MgPb2Sn3Te6 (magnesium lead tin telluride) (space group C2/m) by DFT-HSE06 → calculated electronic band gap 0.90 eV
KNa4Br5 (space group R-3m) by DFT-r2SCAN (remark: without LO-TO splitting) → maximum zone-center phonon frequency (no LO-TO splitting) 198 cm-1
Mo-Ir-Cu compound MoIr2Cu (space group P4/mmm) by DFT-r2SCAN → volume 13.9 Å³/atom
Li-Pd-Sn compound LiPd2Sn (space group Fm-3m) by BEEF-vdW (remark: doubtful: the pseudopotential, basis or grid may have caused an error; without LO-TO splitting) → maximum zone-center phonon frequency (no LO-TO splitting) 390 cm-1
HfSiO4 (space group P63mc) by GW (G0W0 from HSE06) → calculated min. direct gap 7.484 eV
Sn3Ge4C (space group P3m1), at 6 GPa by GFN1-xTB (tight binding) (remark: without LO-TO splitting) → maximum zone-center phonon frequency (no LO-TO splitting) 685 cm-1
PtSiO3 (space group C2/m) by r²SCAN+rVV10 (remark: doubtful) → reciprocal of the direction-averaged inverse hole effective mass 2.741 m0
BeCdSSe (space group P3m1) by HSE06@PBE → calculated min. direct gap 1.960 eV
HgZn2SSe2 (space group Imm2) by DFT-PBEsol → volume 23.2 Å³/atom
Be-Pt compound Be5Pt (space group F-43m), -1.2% biaxial strain in the (001) plane by DFT-r2SCAN → energy difference ΔE with respect to the unstrained lattice 3.785 meV per atom, mean biaxial stress (tension positive) -5.785 GPa
NaLiSn2Cl6 (space group R3) by PET-MAD-S 1.6 (machine-learned potential) → lowest ω_opt(Γ) (< 0 if imaginary) 44.50 cm-1
GaAlB2N4 (space group Pm) by DFT-PBEsol → lowest ω_opt(Γ) (< 0 if imaginary) 201.0 cm-1, one-third of the trace of the high-frequency dielectric tensor 5.128, polarization-averaged long-wavelength refractive index 2.265
Ag2CdHfS2Te2 (space group Fmm2) by DFT-r2SCAN → formation energy -0.64 eV atom⁻¹
MgGeZn2O4 (space group Pmm2), on the lattice of MgSnZn2O4 by rVV10 (remark: without LO-TO splitting) → maximum zone-center phonon frequency (no LO-TO splitting) 541 cm-1
Sc-La-Ru-Sn compound ScLaRu2Sn2 (space group P4mm) by PBEsol+DMFT → long-time d-shell moment in the paramagnet (maximum over sites) 0.037 μ_B, max. d-shell μ_inst 1.464 μ_B, quasiparticle mass renormalization 1.053
AgAuAl2O4 (space group P-6m2), +3% uniaxial strain along [0001], other dimensions held by DFT-r2SCAN → avg. NN distance rNN 1.993 Å, shortest Ag–neighbor distance in the first coordination shell 2.177 Å, distance from Ag to its farthest first-shell neighbor 2.177 Å
Mg-Ru-Pd-In compound MgRuPdIn (space group F-43m) by DFT-HSE06 → lowest ω_opt(Γ) (< 0 if imaginary) 163.9 cm-1
Sc-Rh-Cu-Mg compound ScRhCuMg (space group F-43m) by DFT-HSE06 → stiffness matrix element C44 46.80 GPa, Poisson's ratio (Voigt–Reuss–Hill average) 0.356, isotropic aggregate VP 4.971 km s⁻¹, polycrystalline transverse sound velocity 2.350 km s⁻¹, θD from the mean sound velocity 312.1 K
LaNiGe3 (lanthanum nickel germanide) (space group I4mm) by DFT-r2SCAN → volume 18.8 Å³/atom
LiHBrI (space group Pm) by DFT-r2SCAN → one-third of the trace of the high-frequency dielectric tensor 3.031, polarization-averaged long-wavelength refractive index 1.741
zinc germanium dinitride (space group R-3m) by LDA (VWN) → calculated electronic band gap 0.69 eV; vs observed: ZnGeN2 (Pna21): band gap = 3.4 eV (vapor-liquid-solid grown, photoluminescence)
Mn-Rh-In compound Mn2RhIn (space group F-43m) by AM05 (remark: not the ground state) → volume 15.0 Å³/atom
CaWO4 (space group I41/a), +1.5% biaxial strain in the (001) plane by DFT-PBEsol → energy difference ΔE with respect to the unstrained lattice 2.982 meV per atom, mean biaxial stress (tension positive) 2.390 GPa
V-In compound V3In (space group Pm-3n) by DFT-PBEsol (remark: doubtful: the cell is unstable against strain in DFT) → stiffness matrix element C11 181.6 GPa, stiffness matrix element C12 160.1 GPa, stiffness matrix element C44 -15.27 GPa
Ti6O (titanium oxide) (space group P-31m), -2% biaxial strain in the (11-20) plane by DFT-PBEsol → density of states within about 0.2 eV of the Fermi energy 0.762 states/eV per atom, energy difference ΔE with respect to the unstrained lattice 9.349 meV per atom, mean biaxial stress (tension positive) -5.149 GPa
ThCr2Si2-type SrCo2Si2 (space group I4/mmm), +1% biaxial strain in the (001) plane by MACE-MPA-0 (machine-learned potential) → volume 16.9 Å³/atom
Sc-Nb-Co compound ScNbCo4 (space group F-43m), +1% biaxial strain in the (110) plane by DFT-r2SCAN → density ρ 8.089 g/cm³, avg. NN distance rNN 2.497 Å, shortest Nb–neighbor distance in the first coordination shell 2.774 Å, distance from Nb to its farthest first-shell neighbor 2.930 Å, strain along the (110) plane normal -0.782 %
Cs3KRb2Au3Cl3 (space group Cm) by DFT (LDA) (remark: doubtful: it includes the strain energy of another functional's geometry) → formation energy -1.05 eV atom⁻¹
Rb3VSe4 (rubidium vanadium selenide) (space group I-43m) by PET-OMat-S (machine-learned potential) → lowest ω_opt(Γ) (< 0 if imaginary) 36.10 cm-1
KLi2BN2 (space group I4/mmm) by DFT-PBEsol → optical anisotropy Δn (ne − no) 0.223
Ca2BiNbO6 (calcium bismuth niobium oxide) (space group C2/m) by MACE-MPA-0 (machine-learned potential) → bulk elastic modulus 128 GPa
Sc2AlN3 (scandium aluminum nitride) (space group Immm), at 5 GPa by DFT-PBEsol → distance from N to its farthest first-shell neighbor 2.219 Å, volume change -2.131 %